GGA-PBEsol gives interstitial silver diffusion in GaAs (path: the lowest for long-range travel, charge +1) (remark: a rival form or path lies close; the same calculation in r2SCAN missed its lab check) a volume of migration, defined as +∂Em/∂p of 4.0 Å³, a rate of change of the diffusion barrier with equibiaxial tensile strain in the (001) plane of -19 meV/%, a (∂Em/∂ε)_min over orientations, uniaxial stress along [110], tension positive of -21 meV/% and a largest (most positive) strain coefficient of the migration energy among orientations, under uniaxial tension along [110] of 3 meV/%.

r2SCAN+rVV10 predicts that the band of the C-H stretch of CH3 bonded to C (one mode per cell) at the reacting site after the step Hf(NEtMe)4 → Hf(NEtMe)3* + NEtMe* on bare Ge(100), with buckled dimers (p(2×2)) (1.3 nm² cell) (remark: the product may have lower forms) has a ν̃_harm of 3068 cm⁻¹, a Morse-estimated fundamental ν01 of 2935 cm⁻¹ and a harmonic wavenumber with deuterium substituted for hydrogen of 2263 cm⁻¹.

r²SCAN predicts that a (001)-oriented surface of TiGe₂ in Fddd (C54 structure, axes b < a < c, 17.5 Å slab, cut between atomic planes 2.19 Å apart, with Ti and Ge outermost on both sides, reconstructed in a cell of 5.04 × 8.63 Å, for the Ge atom 0.77 Å below the outermost atom) (remark: the slab may have begun to change phase, so it may depend on the thickness) has a partial charge from Bader analysis of -0.23 e and a d_min(Ge-Ge) of 2.557 Å.

r2SCAN+rVV10 predicts that oxygen vacancy near the GeO₂/Ge(001) interface (5.1 Å into the amorphous GeO2 from interface 2, total charge 0, reaction: Ge-Ge + H2O → Ge-OH + H-Ge) (remark: one path at one site in one model; may include a change elsewhere in the stack; the top is that of the reactants' approach, before the bond breaks; not checked against measurements) has an Ea (forward) of 0.60 eV and a reverse activation energy of 1.18 eV.

r²SCAN predicts that an interstitial Ca atom in Si-rich hydrogenated amorphous silicon nitride (a-SiN:H) containing 13 at.% H (defect charge 0, ensemble average over cells) (remark: the glass is a bond-switching model) has a N↑ − N↓ in the initial state of migration of 0.0 Bohr magnetons, a closest-atom distance from Ca at the starting site for migration of 2.15 Å and a host strain energy at the start of the migration path of 4.93 eV.

PBEsol on rescaled r2SCAN geometries predicts that a substrate-free layer, 2.96 nm thick, parallel to the (101) plane of HfAl₃ in I4/mmm (D0₂₂ structure, 33 atomic layers, Al-terminated on both faces with the cut 0.90 Å above the next Al layer) (remark: this method missed its lab check on elements' work functions; partly reconstructed from the ideal cut) has a WF of 4.16 eV.

HSE predicts that a vacancy of O next to a vacancy of O in alpha-Al2O3 in R-3c (net spin 0 μB at charge 0 and 1 μB at charge -1) (remark: such values missed their lab check) has an E(q = 0, Req of q = -1) − E(q = 0, Req of q = 0) of 1.28 eV, a S (q = 0, from the q = -1 geometry) of 27, an effective phonon energy ħΩ in charge state 0, along the 0/-1 configuration coordinate of 38 meV, an E(q = -1, Req of q = 0) − E(q = -1, Req of q = -1) of 1.08 eV, a S (q = -1, from the q = 0 geometry) of 25 and an effective phonon energy ħΩ in charge state -1, along the 0/-1 configuration coordinate of 33 meV.

rev-vdW-DF2 predicts that the band of the C-N stretch of N bonded to C and Mo (mixed with the Mo-N stretch of N bonded to C and Mo; the higher in wavenumber of 2 such; one mode per cell) at the reacting site after the step N-H* + Mo(NtBu)2(NMe2)2 → N-Mo(NtBu)2(NMe2)* + HNMe2 on β-phase Si₃N₄ (0001) surface with areal densities of 6.0 NH₂/nm² and 6.0 NH/nm² (1.5 nm² per periodic cell) (remark: not checked against measurements; the product may have lower forms) has an IR intensity per cell with the field normal to the surface of 47 km/mol.

PBEsol on HSE06 geometries predicts that an O vacancy (charge +2; 1.2 Å into the amorphous Al2O3 from the interface; nearest its centre are O at 1.6 Å, Al at 2.0 Å and O at 2.6 Å) in a stack of a-Al₂O₃/a-InGa₃Zn₂O₈ stack (remark: atoms' shifts narrowly missed their lab check; one small model of the interface; includes a wider rearrangement of the stack; atoms move off their sites) has an initial-state O 1s core-level shift (CLS) in binding energy due to the defect for a single atom at 3.0 Å from its centre (lower in value of 2 inequivalent sites there) of 0.05 eV, a defect-induced chemical shift of the oxygen 1s binding energy (initial state, one atom, higher-valued of 2 environments at 3.0 Å from the defect centre) of 0.24 eV, an initial-state Zn 2p binding energy shift due to the defect, for a single atom 3.0 Å from the defect centre of 0.04 eV, an initial-state Al 2p binding energy shift due to the defect, for a single atom 3.1 Å from the defect centre of 0.30 eV, an initial-state O 1s binding energy shift due to the defect, for a single atom 3.1 Å from the defect centre of 0.34 eV and an initial-state O 1s binding energy shift due to the defect, for a single atom 3.2 Å from the defect centre of 0.95 eV.

r2SCAN+rVV10 gives the etch step *PH2 + *PH → *P + PH3(g) (PH3 forming from PH2 and a neighbouring PH; once the site has reacted with 3 HCl) on pristine InP(110) surface (1.47 nm² slab cell) (remark: not checked against measurements; a higher saddle may lie on the way; the initial surface may have a lower form; the reference surface relaxed to a lower form; the saddle covers only a later part of the step; the saddle covers only part of the step) an Ea,rev (from the adsorbed products) of 0.26 eV.

HSE gives F_O in low-density a-InGaZnO₄ (5.53 g/cm³) (per-site values, averaged) (remark: a learned potential made the glass; not checked against measurements; a lower hop is often missed; one hop doesn't show how mobile it is; the sites that gave a value needn't be typical) a lowest Em for one F hop, q = +1 of 1.44 eV.

a collision-limit estimate on r2SCAN-D4//PBE0-D3(BJ) predicts that the gas-phase reaction MoCl5(PH3) → MoCl5 + PH3 (remark: not checked against measurements; at the collision or kT/h limit) has an upper-bound log10 k(p→∞) at 400 °C, with k in s⁻¹ of 13.1.

B3LYP-D4/C-PCM gives the aqueous cleavage of the Si-C bond of SiF3-C6H5 (a cluster model of a low-k film, as made or after a plasma) by acid hydrolysis with H3O⁺ (3 further explicit waters, etchant at 1 mol/L, associative path) (remark: this method missed its lab check; probably too high, as the hydronium must stay beside the bond) a G(top) − G(bottom) at 25 °C for the two points that set the ωB97M-V barrier of 143.3 kJ mol⁻¹.

r2SCAN ΔSCF on r2SCAN+rVV10 geometries predicts that a Sb atom (in C2H5OSb; bonded to O, and to 2 O of the surface) of the adsorbed product of the step O-H* + O-Sb(OEt)2* → (O)2Sb(OEt)* + EtOH (earlier: Sb(OEt)3 binds at O-H and loses OEt as EtOH) on amorphous SiO2 with 4.1 OH per nm² (coverage 0.69 per nm²) (remark: its lab check passed, but had no case like this; one small patch, and a learned potential made the glass; the surface is metastable, as it has a lower form; its calibration, in a metal, may not carry over; the product may have lower forms; less sure, as electrons probably drifted into a level that the hole pulls down) has a Sb 3d5/2 core ionization energy (relative to the vacuum level of the surface with no adsorbate, calibrated using one experimental peak) of 536.39 eV.

rev-vdW-DF2 gives volume diffusion of silver in copper (remark: the same calculation in r2SCAN missed its lab check) an energy of substitutional Ag relative to the lowest-energy Ag configuration there of 0.00 eV and a relative stability of the Ag_Cu–V_Cu pair (energy above the most stable Ag state there) of 0.99 eV.

HISS gives a rhodium dopant on an indium site in bixbyite In₂O₃ (In site with 6 O ligands, mean bond length 2.18 Å, net spin moment 1 μB when the charge is +1 and 0 μB when it is 0) (remark: such values missed their lab check) a free-to-bound emission linewidth at 0 K (electron capture in charge state +1) of 0.50 eV.

HISS + transition-state theory with a kT/h prefactor gives O vacancy near the amorphous HfO₂/amorphous SiO₂ interface (2.9 Å into the amorphous HfO2 from interface 2, total charge +1, reaction: H in the O vacancy → the vacancy + H on a nearby anion) (remark: one path at one site in one model; not checked against measurements) a log10 of the forward rate constant (s⁻¹) from the ZPE-corrected barrier at 125 °C of -31.6 and a log10 of the forward rate constant (s⁻¹) from the ZPE-corrected barrier at 400 °C of -13.2.

rev-vdW-DF2//r2SCAN+rVV10 predicts that the etch step (*Si)2(*SiI)SiI → the surface without it + SiI2(g) (SiI2 leaving, with its neighbour's I) on Si(100)(2×1)-I, one I atop each dimer atom (1.18 nm² slab cell) (remark: r2SCAN+rVV10 missed its lab check on desorption; a ligand bridges two atoms, which the equation doesn't show; for the first to leave a perfect terrace; includes the strain of a crowded layer) has a ΔE_rxn including desorption of the products of 4.38 eV.

optB86b-vdW predicts that 6L WSe₂ with AbA-BcB-CaC-AbA-BcB-AbA stacking (stacking listed bottom to top, anions in uppercase) (remark: not checked against measurements) has a calculated Eg of 1.01 eV.

PW6B95-D3(BJ)//ωB97X-D3(BJ) gives the gas-phase protolysis Nb(N(CH₃)₂)5 + HI → Nb(N(CH₃)₂)4I + HN(CH₃)₂ (remark: the same calculation in ωB97M-V missed its lab check on transition metals' reaction enthalpies) a ΔH_rxn at 298 K of -103.3 kJ mol⁻¹.

PBEsol on HSE06 geometries predicts that a complex of a magnesium dopant on a silicon site and a boron dopant on a silicon site in 4H-SiC (4H polytype, charge -2, spin 1/2, on the quasi-cubic site of Si and the quasi-cubic site of Si, about C1 symmetry, nucleus: C with 1 B at 1.67 Å, 2 Si at 1.87 to 1.88 Å and 1 Mg at 2.20 Å, with the most spin) has a carbon-13 contact hyperfine coupling of 39.7 MHz, a dipolar ¹³C hyperfine coupling constant T (A∥ = a_iso + 2T) of 43.6 MHz and a spin-up minus spin-down electron count in the atom's Voronoi cell of 0.465 electrons.

r2SCAN-D4/SMD//B3LYP-D4 predicts that the aqueous reaction Si(NH₂)F₂-N(SiH₃)₂ + H₂F₃⁻ (Si–N scission, SiN_x cluster model) (microsolvated by 3 extra waters, 1 mol/L etchant, associative route) (remark: this method missed its lab check) has a ΔG(TS4) vs. separated reactants (2 H transfers, 25 °C) of -68.1 kJ mol⁻¹, a ΔG(INT4) vs. separated reactants (adduct, 25 °C) of -95.3 kJ mol⁻¹, a Gibbs energy change from the separated reactants to the fifth transition state (Si–N bond rupture) at 25 °C of -70.3 kJ mol⁻¹ and a Gibbs free energy of the product complex relative to the separated reactants at 25 °C of -146.0 kJ mol⁻¹.

HSE06 at r2SCAN's lattice predicts that a complex of a titanium dopant on a magnesium site and a nitrogen dopant on an oxygen site in MgO (q = +1, C_4v) has a N–Ti bond length at the defect of 1.795 Å.

HSE predicts that interstitial Cr in Zn4SeS3 in P-43m (an ordered alloy) (remark: a lower state may be missing; less sure for a partly filled d or f shell; the host's gap may be too narrow; this method missed its lab check) has an E(2+/1+) - E_VBM of 1.10 eV and an E_CBM - E(2+/1+) of 1.94 eV.